1. Na2Cl3F6 in No. 15: r2SCAN V_zz(Na) -0.66 ×10²¹ V/m², Na-site field-gradient asymmetry parameter 0.42, magnitude of C_Q(Na) 1.67 MHz, highest NQR transition frequency for Na 0.859 MHz
2. Sr2UO4 in No. 55: r2SCAN+U V_zz(Sr) -4.72 ×10²¹ V/m², Sr-site field-gradient asymmetry parameter 0.44, magnitude of C_Q(Sr) 34.8 MHz, highest NQR transition frequency for Sr 5.71 MHz
3. PdAg4Au4 in No. 139: r2SCAN V_zz(Pd) -1.67 ×10²¹ V/m², Pd-site field-gradient asymmetry parameter 0.00, magnitude of C_Q(Pd) 26.6 MHz, highest NQR transition frequency for Pd 7.98 MHz, V_zz(Ag) -0.74 ×10²¹ V/m², Ag-site field-gradient asymmetry parameter 0.68
4. RbAg2PS4 in No. 121: r2SCAN+rVV10 V_zz(P) 0.48 ×10²¹ V/m², P-site field-gradient asymmetry parameter 0.00, V_zz(S) 18.2 ×10²¹ V/m², S-site field-gradient asymmetry parameter 0.56, magnitude of C_Q(S) 30.5 MHz, highest NQR transition frequency for S 16.0 MHz
5. La3Ga3Al2 in Cmcm: r2SCAN V_zz(Al) 0.55 ×10²¹ V/m², Al-site field-gradient asymmetry parameter 0.05, magnitude of C_Q(Al) 1.96 MHz, highest NQR transition frequency for Al 0.587 MHz
6. Ba2Cd(OH)6 in P21/c: r2SCAN V_zz(Ba) -4.11 ×10²¹ V/m², Ba-site field-gradient asymmetry parameter 0.89, magnitude of C_Q(Ba) 23.5 MHz, highest NQR transition frequency for Ba 13.2 MHz, V_zz(Cd) 10.8 ×10²¹ V/m², Cd-site field-gradient asymmetry parameter 0.43
7. Y2NiAlO6 in No. 14: r2SCAN+U V_zz(Y) -6.03 ×10²¹ V/m², Y-site field-gradient asymmetry parameter 0.43, V_zz(Ni) -6.57 ×10²¹ V/m², Ni-site field-gradient asymmetry parameter 0.02, magnitude of C_Q(Ni) 25.7 MHz, highest NQR transition frequency for Ni 12.9 MHz
8. Fe5Co3 in No. 229: r2SCAN V_zz(Co) -1.33 ×10²¹ V/m², Co-site field-gradient asymmetry parameter 0.00, magnitude of C_Q(Co) 13.5 MHz, highest NQR transition frequency for Co 2.89 MHz
9. Ca3Y2TaN6 in No. 12: r2SCAN V_zz(Y) 4.34 ×10²¹ V/m², Y-site field-gradient asymmetry parameter 0.13, V_zz(Ta) -2.69 ×10²¹ V/m², Ta-site field-gradient asymmetry parameter 0.10, magnitude of C_Q(Ta) 206 MHz, highest NQR transition frequency for Ta 44.2 MHz
10. V6WAl2 in No. 162: r2SCAN V_zz(V) 2.66 ×10²¹ V/m², V-site field-gradient asymmetry parameter 0.59, magnitude of C_Q(V) 3.35 MHz, highest NQR transition frequency for V 0.692 MHz, V_zz(W) -1.41 ×10²¹ V/m², W-site field-gradient asymmetry parameter 0.00
11. LaPd6Sb3 in P1: r2SCAN V_zz(La) 5.54 ×10²¹ V/m², La-site field-gradient asymmetry parameter 0.85, magnitude of C_Q(La) 27.6 MHz, highest NQR transition frequency for La 5.45 MHz
12. Mg3Zr2Ti2 in No. 65: r2SCAN V_zz(Zr) -2.48 ×10²¹ V/m², Zr-site field-gradient asymmetry parameter 0.71, magnitude of C_Q(Zr) 10.5 MHz, highest NQR transition frequency for Zr 2.92 MHz, V_zz(Ti) 0.60 ×10²¹ V/m², Ti-site field-gradient asymmetry parameter 0.47